First-principles data

- Sn2PtS3Se3 (P3m1): HSE06+D3 volume 23.2 Å3/atom
- tetragonal Co3Pd5 (P4/mmm): HSE06 mean density of states in a window of roughly ±0.2 eV centred on EF 0.367 states/eV per atom, spin polarisation in the vicinity of the Fermi level -46.68 %, largest on-site spin moment 2.439 Bohr magnetons
- rhombohedral LiFeO3 (R-3): HSE12 net spin moment 0.00 μ_B/atom
- TaRu7 (Fm-3m): GFN1-xTB (tight binding) shear modulus (VRH average) 161.3 GPa, Young's modulus E in the Hill approximation 396.4 GPa, elastic tensor component C11 385.5 GPa, elastic tensor component C12 172.6 GPa, elastic tensor component C44 213.2 GPa, Hill-averaged Poisson ratio 0.229
- CuPt-ordered Ga2PAs: PBEsol volume 21.3 Å3/atom
- hexagonal Hf2TlC (P63/mmc): PBEsol volume 17.4 Å3/atom
- tetragonal TaO (P4/nmm): PBEsol formation energy -1.75 eV/atom
- orthorhombic BaCoBi2 (Cmcm): PBEsol net spin moment 0.09 μ_B/atom